Simulation summary

| Crystal | Case | Method | Remark | Interband reflection probability of electrons |
|---|---|---|---|---|
| Si-terminated CrB-type ScSi(110) with a flat, clean surface | cut with its top layer 0.60 Å above the next (Si) layer, primitive surface cell | r²SCAN | not checked against measurements | 0.04 |
| Si-terminated fluorite CoSi2(111) with a flat, clean surface | terminated with the top layer 0.77 Å above the next ((Co)) layer, (1×1) surface cell | r²SCAN | not checked against measurements | 0.48 |
| hcp Ru(11-20) with a flat, clean surface | (1×1) surface cell | r²SCAN | not checked against measurements | 0.44 |
| Al-terminated A15 Mo3Al(111) with a flat, clean surface | (1×1) surface cell | r²SCAN | not checked against measurements | 0.53 |
| Si-terminated C54 TiSi2(011) with a flat, clean surface | cut with its top layer 0.96 Å above the next (Ti) layer, primitive surface cell, with a the shortest axis and c the longest | r²SCAN | not checked against measurements | 0.41 |
| atomically smooth, adsorbate-free Al-terminated RuAl(111) with the CsCl structure | (1×1) surface cell | r²SCAN | not checked against measurements | 0.36 |
| clean, step-free C49 ZrSi₂(110) surface terminated by Si | terminated with the top layer 0.52 Å above the next ((Zr)) layer, (1×1) surface cell | r²SCAN | not checked against measurements; a lower electronic state was found but not used | 0.14 |
| Si-terminated C40 TaSi2(10-11) with a flat, clean surface | cut with its top layer 0.67 Å above the next (Si) layer, primitive surface cell | r²SCAN | not checked against measurements; a lower electronic state was found but not used | 0.19 |